DFT results

* Ag2P3O9 (space group P63/mcm), (10-10) surface: r2SCAN E_vac − EF 6.67 eV